Computed values

At the r²SCAN+rVV10 level, PdHg8As15 [P1] shows a computed band gap of 0.00 eV. At the HSE level, monoclinic Tb2Pt9Ge3 [#15] (remark: 4f levels left out) shows a computed band gap of 0.00 eV.